LDA run on lithium beryllium antimonide (LiBeSb) [#36], Mg dopant on a Li site, 1 in 8 finished: theoretical maximum gap around the Fermi energy = 0.260 eV, theoretical energy of the lowest unoccupied state relative to the highest occupied state = 0.000 eV
HISS run on hafnium oxide (HfO2) [#29] finished: theoretical maximum gap around the Fermi energy = 6.978 eV, theoretical energy of the lowest unoccupied state relative to the highest occupied state = 6.978 eV [measured: HfO2 (phase not stated): band gap 5.8 eV]
PBEsol run on K3TaSeTe3 [R3m], Ti substituting for Ta, 1 in 4 finished: theoretical maximum gap around the Fermi energy = 1.273 eV, theoretical energy of the lowest unoccupied state relative to the highest occupied state = 0.000 eV
r²SCAN run on kyanite (Al2SiO5) [P-1], Mg substituting for Al (site 2 of 4), 1 in 8 finished: theoretical maximum gap around the Fermi energy = 6.457 eV, theoretical energy of the lowest unoccupied state relative to the highest occupied state = 0.000 eV [measured: undoped Al2SiO5 (kyanite, P-1): band gap 9.4 eV (300 K, normal-incidence specular reflectance)]
HSE06 run on gallium aluminum antimonide (Ga4AlSb5) [#119] finished: theoretical maximum gap around the Fermi energy = 0.955 eV, theoretical energy of the lowest unoccupied state relative to the highest occupied state = 0.955 eV [measured: Al0.2Ga0.8Sb (alloy, F-43m): band gap 0.94 eV (300 K, cast ingot, p-type 8.6e17 to 2.8e18 cm-3, optical)]
r²SCAN run on magnesium zinc gallium oxide (MgZnGa4O8) [#12], Si dopant on a Ga site (4-fold site), 1 in 8 finished: theoretical maximum gap around the Fermi energy = 2.204 eV, theoretical energy of the lowest unoccupied state relative to the highest occupied state = 0.000 eV [measured: undoped Zn0.5Mg0.5Ga2O4 (alloy, spinel, Fd-3m): band gap 4.75 eV (single crystal)]
optB88-vdW run on rock-salt PbTe [Fm-3m], Lu substituting for Pb, 1 in 16 finished: theoretical maximum gap around the Fermi energy = 0.941 eV, theoretical energy of the lowest unoccupied state relative to the highest occupied state = 0.000 eV [measured: undoped PbTe (Fm-3m): band gap 0.31 eV (direct)]
DD-RSH-CAM run on zircon LuVO4, Na dopant on a Lu site, 1 in 6 finished: theoretical maximum gap around the Fermi energy = 2.924 eV, theoretical energy of the lowest unoccupied state relative to the highest occupied state = 2.444 eV, total magnetic moment per cell = 2 Bohr magnetons, largest local spin magnetic moment μ_spin = 0.573 Bohr magnetons [measured: undoped LuVO4 (I41/amd): band gap 3.8 eV (single crystal)]